* cubic Nb (niobium) in Im3̄m, F trapped at a vacancy, vacancies in thermal equilibrium, HF and H₂ partial pressures of 1 bar each, neglecting compound formation: r2SCAN+rVV10 on rescaled r2SCAN geometries (remark: not checked against measurements) common logarithm of the equilibrium F-to-host atom ratio in solid solution at 100 °C -25.7, common logarithm of the equilibrium F-to-host atom ratio in solid solution at 400 °C -15.8, common logarithm of the equilibrium F-to-host atom ratio in solid solution at 800 °C -11.1
* trigonal Ta₂C (tantalum hemicarbide) in P3̄m1, interstitial F atom (Fᵢ), p(F₂) = 1 bar, compound formation neglected: r²SCAN (remark: not checked against measurements; beyond the dilute limit, so only a formal value) common logarithm of the equilibrium F-to-host atom ratio in solid solution at 100 °C 7.7, common logarithm of the equilibrium F-to-host atom ratio in solid solution at 400 °C 2.0, common logarithm of the equilibrium F-to-host atom ratio in solid solution at 800 °C -0.6
* Re in P63/mmc, F trapped at a vacancy, vacancies in equilibrium, under 1 bar of F2, if no compound forms: RPBE on rescaled r2SCAN geometries (remark: not checked against measurements) common logarithm of the equilibrium F-to-host atom ratio in solid solution at 100 °C -31.4, common logarithm of the equilibrium F-to-host atom ratio in solid solution at 400 °C -19.2, common logarithm of the equilibrium F-to-host atom ratio in solid solution at 800 °C -13.5
* cubic VC (vanadium carbide) in Fm3̄m, interstitial F atom (Fᵢ), F kicks out one C and occupies its site, F₂ partial pressure of 1 bar, neglecting compound formation: r2SCAN+rVV10 on rescaled r2SCAN geometries (remark: not checked against measurements; run without spin, though r2SCAN would give the crystal moments) common logarithm of the equilibrium F-to-host atom ratio in solid solution at 100 °C -2.6, common logarithm of the equilibrium F-to-host atom ratio in solid solution at 400 °C -3.0, common logarithm of the equilibrium F-to-host atom ratio in solid solution at 800 °C -3.1